First-principles data

When a neutral missing tin atom in Sr6Sn2O (space group P21/c, monoclinic) (36-site supercell, all Δμ = 0 relative to the elemental phases) is calculated with GGA-PBEsol (remark: doubtful), the formation energy is 3.30 eV.

When the (110) surface of CrTiZrN3 (space group I4mm) (8.7 Å film) is calculated with r2SCAN+rVV10, the computed band gap is 0.00 eV.

We ran HSE on the (100) surface of TaCo4Ga3 (space group I4/mmm) (8.2 Å film) (remark: doubtful) and found that its work function is 4.50 eV.

We ran r2SCAN+D3(BJ) on a freestanding sheet of Ta2Cr2O11 (space group R-3m, rhombohedral) (1 monolayer) and found that its ionization potential is 8.72 eV.

We ran PET-MAD-S 1.6 (machine-learned potential) on In4AlGaF12 (space group C2/m, monoclinic) and found that its elastic Debye temperature is 305.9 K.

When substitutional tantalum on the niobium site in Zr2Nb3Fe (space group R-3m, rhombohedral) (substitution level 1/12) is calculated with r²SCAN, the density of states within about 0.4 eV of the Fermi level is 0.843 states/eV per atom.

When substitutional arsenic on the tellurium site in Cu2ZnSnSe3Te (space group Cm, monoclinic) (substitution level 1/4) is calculated with r2SCAN+rVV10, the density of states within about 0.4 eV of the Fermi level is 0.267 states/eV per atom.

When an YMoN3(010) slab (space group Ama2, orthorhombic) (14.4-Å-thick slab) is calculated with HSE, the mean distance to the nearest neighbour is 1.931 Å, the distance between the film's outermost nuclei is 12.70 Å and the shortest distance between two atoms is 1.765 Å.

When W10GeSi5 (space group C2, monoclinic) is calculated with HISS, the density of states within about 0.4 eV of the Fermi level is 0.422 states/eV per atom.

When substitutional bismuth on the samarium site in SmTlS2 (space group R-3m, rhombohedral) (substitution level 1/7) is calculated with r²SCAN (remark: doubtful: it includes the strain energy of another functional's geometry), the substitution energy is 2.78 eV.

When substitutional bismuth on the tellurium site (next to 2 Hf and 1 Zr) in a sheet of HfZrS2Te2 (8.33% Bi substitution) is calculated with r²SCAN, the height between the outermost atoms is 3.867 Å, the mean distance from the doped site to its 3 nearest neighbours is 3.058 Å and the change in area per atom is -0.945 %.

We ran GGA-PBEsol on Pd2Au3Sn2 (space group C2/m, monoclinic) and found that its bulk modulus is 132 GPa.